{"formula": "(210) TiGe surface", "sg": "#62", "case": "Ge termination above Ti", "xc": "r2SCAN meta-GGA", "γ_surf [J/m²]": 1.13}
{"formula": "Al2GeSe", "sg": "I-42d", "case": "(110) surface, ending in Al2GeSe over Al2GeSe", "xc": "r2SCAN meta-GGA", "γ_surf [J/m²]": 0.73}
{"formula": "(101̄0) Ni₂Ga surface", "sg": "#194", "case": "half a plane of Ni termination above NiGa", "xc": "r2SCAN meta-GGA", "γ_surf [J/m²]": 2.12}
{"formula": "(010) Mn₂Ir surface", "sg": "#63", "case": "Mn termination above Ir", "xc": "r2SCAN meta-GGA", "γ_surf [J/m²]": 2.32}
{"formula": "(201̄) Rh₃Te₄ surface", "sg": "#12", "case": "Te termination above Rh, Te and Rh", "xc": "r2SCAN meta-GGA", "γ_surf [J/m²]": 0.33}
{"formula": "(100) BeP₂O₆ surface", "sg": "#20", "case": "half a plane of O termination above half a plane of P, 2 O, half a plane of O and Be₂P", "xc": "r2SCAN meta-GGA", "γ_surf [J/m²]": 1.09}
{"formula": "(100) Gd₃Ir surface", "sg": "#62", "case": "2 Gd termination above Ir", "xc": "r2SCAN meta-GGA", "γ_surf [J/m²]": 1.14}
{"formula": "Bi4O7", "sg": "P-1", "case": "(110) surface, ending in Bi over O", "xc": "r2SCAN meta-GGA", "γ_surf [J/m²]": 0.50}